When YAu₄In (Cmmm, no. 65) is calculated with r2SCAN, the electronic DOS in a window of about ±0.2 eV centered on the Fermi energy is 0.330 states/eV per atom, the Drude plasma energy ħω_p averaged over directions is 4.997 eV and the ⟨ρλ⟩ (orientational average) is 15.41 10⁻¹⁶ Ω m².
When Ti₂NbWN₂ (P4mm, no. 99) is calculated with r2SCAN, the electronic DOS in a window of about ±0.2 eV centered on the Fermi energy is 0.844 states/eV per atom, the Drude plasma energy ħω_p averaged over directions is 4.616 eV, the ħω_p,ab is 5.497 eV, the intraband plasma energy for polarisation parallel to the c axis is 1.867 eV, the ⟨ρλ⟩ (orientational average) is 8.948 10⁻¹⁶ Ω m² and the in-plane ρλ product is 6.393 10⁻¹⁶ Ω m².
We ran r²SCAN+SOC on RbTaF₃ (Pm3̄m, no. 221) (-1.5% biaxial strain in the (001) plane) and found that its electronic DOS in a window of about ±0.2 eV centered on the Fermi energy is 0.971 states/eV per atom and its average in-plane stress (tensile positive) is -2.309 GPa.
We ran LDA (VWN) on V₂CuSi (P4/mmm, no. 123) (on the lattice of V2CuAl) and found that its electronic DOS in a window of about ±0.2 eV centered on the Fermi energy is 0.589 states/eV per atom.
When YCoGa₂ (Cmcm, no. 63) is calculated with SG4, the electronic DOS in a window of about ±0.2 eV centered on the Fermi energy is 0.818 states/eV per atom.
When Mg₂Ni₃In (R3̄m, no. 166) is calculated with mBEEF, the electronic DOS in a window of about ±0.2 eV centered on the Fermi energy is 0.590 states/eV per atom.
We ran r2SCAN on Ta₂RhNiCu₂Al₂ (P4̄m2, no. 115) (on the lattice of Hf2RhNiCu2Al2) and found that its electronic DOS in a window of about ±0.2 eV centered on the Fermi energy is 0.318 states/eV per atom.
When TaS2 (P-3m1) (on the lattice of TaSe2) is calculated with rev-vdW-DF2, the electronic DOS in a window of about ±0.2 eV centered on the Fermi energy is 0.631 states/eV per atom and the average electron speed at the Fermi level is 4.520 10⁵ m/s.
We ran MS2 on MgPd5 (Cmmm) and found that its electronic DOS in a window of about ±0.2 eV centered on the Fermi energy is 0.963 states/eV per atom.
When TiRuGa (Imma, no. 74) (on the lattice of ScRuGa) is calculated with HSE06, the electronic DOS in a window of about ±0.2 eV centered on the Fermi energy is 0.867 states/eV per atom.
When Ti₂GeSi₂ (Immm, no. 71) is calculated with r2SCAN, the electronic DOS in a window of about ±0.2 eV centered on the Fermi energy is 0.296 states/eV per atom, the Drude plasma energy ħω_p averaged over directions is 2.613 eV and the ⟨ρλ⟩ (orientational average) is 29.85 10⁻¹⁶ Ω m².
We ran r²SCAN+rVV10 on PdAuIn₄ (P4/mmm, no. 123) and found that its electronic DOS in a window of about ±0.2 eV centered on the Fermi energy is 0.317 states/eV per atom.